Computed values

[HSE06 on r2SCAN+rVV10 geometries] (Ca, Hf)-codoped w-GaN with Ca on 4.17% and Hf on 4.17% of cation sites, zero stress, single Ga44Ca2Hf2N48 SQS, lowest-energy unconstrained switching path found, 48 f.u. reversed: calculated E_gap (at the transition state) = 2.9 eV
[GGA-PBEsol] antipolar orthorhombic (Pbca) HfO2 with Sc on 3.12% of the cation sites and Ta on 3.12% of the cation sites, stress-free, one quasi-random Hf30ScTaO64 cell (remark: not checked against measurements): calculated E_gap (counting any defect levels) = 3.8 eV
[HSE06 on r2SCAN+rVV10 geometries] wurtzite GaN with Lu on 8.33% of the cation sites, (0001) film at +1% biaxial strain, one quasi-random Ga44Lu4N48 cell, lowest unconstrained path found for polarization reversal in 48 formula units: calculated E_gap (at the transition state) = 2.9 eV
[HSE06 on r2SCAN+rVV10 geometries] tetragonal (P42/nmc) phase of HfO2 doped with Ca on 6.25% of cation sites, with 3.12% of the O sites vacant for charge compensation, cell and ions relaxed to zero stress, single Hf30Ca2O62 SQS cell (remark: not checked against measurements; the tetragonal cell is distorted, and is tetragonal only on average): calculated E_gap (counting any defect levels) = 5.9 eV
[HSE06 on r2SCAN+rVV10 geometries] ZB AlN:Hf,C (8.33% of cations replaced by Hf, 8.33% of anions by C), cell and ions relaxed to zero stress, single Al44Hf4C4N44 SQS cell (remark: this method missed its lab check): calculated E_gap (counting any defect levels) = 3.2 eV
[HSE06 on r2SCAN+rVV10 geometries] rock salt GaN with Zn on 25% of the cation sites and Zr on 25% of the cation sites, stress-free, one quasi-random Ga24Zn12Zr12N48 cell (remark: this method missed its lab check): calculated E_gap (counting any defect levels) = 2.6 eV
[HSE06 on r2SCAN+rVV10 geometries] polar orthorhombic (Pca21) ZrO2 with Sc on 6.25% of the cation sites and Ta on 6.25% of the cation sites, stress-free, one quasi-random Zr28Sc2Ta2O64 cell, uniform polarization reversal through the tetragonal structure: calculated E_gap (at the transition state) = 5.5 eV
[HSE06 on r2SCAN+rVV10 geometries] Ce-doped polar orthorhombic Hf0.5Zr0.5O2 (Pca2₁) with Ce on 6.25% of cation sites, epitaxially strained to the (111) plane of the polar phase at -3% biaxial strain, in its own lowest-energy orientation, single Hf15Zr15Ce2O64 SQS (remark: not checked against measurements): calculated E_gap (counting any defect levels) = 4.1 eV
[GGA-PBEsol] rutile TiO2 with 2 Ti replaced by Al and 1 oxygen vacancy in a supercell of 16 formula units, lowest arrangement found, (110) film strained 50% of the way to the lattice of MoO2, space group Cm (remark: not checked against measurements; the rutile cell can't hold a distortion that may lower it; for one orientation of the dopants): calculated E_gap = 2.0 eV
[HSE06 on r2SCAN+rVV10 geometries] wurtzite Al0.75Sc0.25N with La on 16.7% of the cation sites, (0001) film at -3% biaxial strain, one quasi-random Al28Sc12La8N48 cell (remark: this method missed its lab check): calculated E_gap (counting any defect levels) = 3.3 eV
[DD-PBE0 on r2SCAN+rVV10 geometries] (Y, Al) co-substituted perovskite SrTiO3 (4 Y on Sr sites and 4 Al on Ti sites per 8 formula units), stress-free P1 structure, one SQS configuration (remark: not checked against measurements): calculated E_gap = 4.4 eV
[LDA] wurtzite Al0.83Sc0.17N with In on 8.33% of the cation sites, stress-free, one quasi-random Al36Sc8In4N48 cell (remark: the same calculation in HSE06 missed its lab check): calculated E_gap (counting any defect levels) = 3.4 eV
[HSE06 on r2SCAN+rVV10 geometries] La/Nb co-substituted Pca2₁ HfO2 (La on 6.25% of cation sites, Nb on 6.25% of cation sites), (001) growth plane, -2% biaxial strain, disorder represented by a single quasi-random Hf28La2Nb2O64 supercell (remark: not checked against measurements): calculated E_gap (counting any defect levels) = 4.6 eV
[r2SCAN+rVV10] tetragonal (P42/nmc) ZrO2 doped with 6.25 at.% Si (cation basis), epitaxially strained to the (001) plane of the polar phase at +1% biaxial strain, in its own lowest-energy orientation, single Zr30Si2O64 SQS (remark: not checked against measurements; the tetragonal cell is distorted, and is tetragonal only on average): calculated E_gap (counting any defect levels) = 4.6 eV
[LDA] antipolar orthorhombic (Pbca) ZrO2 with Gd on 6.25% of the cation sites, Sc on 6.25% of the cation sites and compensating vacancies on 3.12% of the O sites, stress-free, one quasi-random Zr28Gd2Sc2O62 cell (remark: not checked against measurements; 4f levels left out): calculated E_gap (counting any defect levels) = 3.6 eV
[HSE06 on r2SCAN+rVV10 geometries] parallel-stacked bilayer WSe2 in AbA BcB registry, out-of-plane pressure of 0.5 GPa, stacking labeled bottom to top, anions in uppercase (remark: not checked against measurements): calculated E_gap = 1.9 eV
[GGA-PBEsol] La/Ta co-substituted Pca2₁ ZrO2 (La on 12.5% of cation sites, Ta on 12.5% of cation sites), cell and ions relaxed to zero stress, single Zr24La4Ta4O64 SQS cell (remark: not checked against measurements; the polar phase is strongly distorted): calculated E_gap (counting any defect levels) = 3.6 eV
[GGA-PBEsol] Ti-doped polar orthorhombic Hf0.5Zr0.5O2 (Pca2₁) with Ti on 6.25% of cation sites, (111) growth plane, -3% biaxial strain, disorder represented by a single quasi-random Hf15Zr15Ti2O64 supercell (remark: not checked against measurements): calculated E_gap (counting any defect levels) = 3.1 eV
[r2SCAN+rVV10] 2D heterojunction of monolayer BN and polar α-In2Se3-structured monolayer Ga2Se3, √7×√7 on √3×√3 cells, rotated by 11°, the polar layer strained to fit, the polar layer's dipole away from BN, which lies on its sixfold side (remark: not checked against measurements): calculated E_gap = 1.2 eV
[HSE06 on r2SCAN+rVV10 geometries] Y/Nb co-substituted Pca2₁ ZrO2 (Y on 6.25% of cation sites, Nb on 6.25% of cation sites), 0% biaxially strained (001) film, disorder represented by a single Zr28Y2Nb2O64 SQS, concerted polarization flip via Pbcm as the oxygens pass between cations from one side of their plane to the other: calculated E_gap (at the transition state) = 4.8 eV
[r2SCAN+rVV10] monoclinic (P21/c) HfO2 with La on 3.12% of the cation sites and Ta on 3.12% of the cation sites, stress-free, one quasi-random Hf30LaTaO64 cell (remark: not checked against measurements): calculated E_gap (counting any defect levels) = 4.1 eV
[HSE] (Zn, Zr)-codoped w-Al0.75Sc0.25N with Zn on 4.17% and Zr on 4.17% of cation sites, cell and ions relaxed to zero stress, single Al32Sc12Zr2Zn2N48 SQS cell (remark: this method missed its lab check): calculated E_gap (counting any defect levels) = 4.0 eV
[LDA] polar orthorhombic (Pca21) Hf0.5Zr0.5O2 with N on 6.25% of the anion sites and compensating vacancies on 3.12% of the O sites, stress-free, one quasi-random Hf16Zr16O58N4 cell (remark: not checked against measurements): calculated E_gap (counting any defect levels) = 3.4 eV
[GGA-PBEsol] tetragonal Hf0.5Zr0.5O2 (P42/nmc) whose O sites are 3.12% vacant, uncompensated, epitaxially strained to the (001) plane of the polar phase at 0% biaxial strain, in its own lowest-energy orientation, single Hf16Zr16O62 SQS (remark: not checked against measurements): calculated E_gap (counting any defect levels) = 1.1 eV